Calculated properties

Calculations on interstitial O at the C core of the basal 30° Shockley partial in SiC in P63mc (4H polytype, Burgers vector 1/3⟨1-100⟩, line along ⟨11-20⟩, glide plane (0001), core structure: glide set, with its core atoms paired along the line, one defect per 12.3 Å of line) with dielectric-dependent r2SCAN hybrid on r2SCAN geometries (remark: the same calculation in r2SCAN missed its lab check in Si; the core shifts or is rebuilt, so it depends on the defects' spacing) yield a defect–dislocation interaction energy at defect charge q = 0, with attraction counted as positive of 2.68 eV.